Simulation summary

Fe5Ga3 (space group Cmmm) by r2SCAN meta-GGA → hyperbolic bandwidth 0.00 eV, CIE 1976 a,b chroma 8, CIE L* 80, a* (+ red, − green) -1, b* component in CIE L*a*b* color space 8, lowest plasma energy ħω_p over all polarisations 5.32 eV